First-principles data

amorphous oxide of Ga and Zn in the atomic ratio 5:1, O atom (bonded to 3 Ga; 3.28 Å from the defect) at an O vacancy (charge +2; the missing O was bonded to 3 Ga; nearest metals Ga at 2.2 Å, Ga at 2.4 Å, Ga at 2.5 Å, Ga at 2.5 Å and Ga at 2.8 Å); r2SCAN (remark: such values missed their lab check; a learned potential made the glass; includes a lasting rearrangement of the glass); electric quadrupole coupling constant C_Q of the O-17 nucleus: 5.56 MHz; electric field gradient asymmetry parameter: 0.48
bare Au(111) substrate, ordered monolayer of the phosphonic acid C11H26NO3P (R-PO(OH)2 → RPO3H* + ½ H2, R = 11-aminoundecyl); optB88-vdW on rev-vdW-DF2 geometries (remark: not checked against measurements; without the herringbone reconstruction; a small difference, which magnifies errors); reaction energy per additional molecule as coverage goes from 3.43 to 3.92 nm⁻² (negative if favourable): -1.9 eV; reaction energy per additional molecule as coverage goes from 3.92 to 4.58 nm⁻² (negative if favourable): -2.4 eV
gaseous HfCl3(hmds), name: (bis(trimethylsilyl)amido)trichlorohafnium; ωB97M-V//ωB97X-D3(BJ); change in cation energy upon geometry optimization from the neutral structure: -0.59 eV; E(anion//anion) − E(anion//neutral): -0.74 eV
WCl5 adsorbate on the unpassivated Ta-terminated θ-TaN(0001) surface, not dissociated, surface concentration 1.12E14 cm-2; r²SCAN+rVV10 (remark: partly dissociated, with a bond stretched by over 18%; the surface is metastable, as it has a lower form; at best metastable, as a reacted form is lower in r2SCAN+rVV10); net Bader charge of the adsorbate: -2.17 e; adsorbate-induced work function change: 0.37 eV; modulus of the adsorbate's Hirshfeld-projected spin magnetic moment: 0.84 Bohr magnetons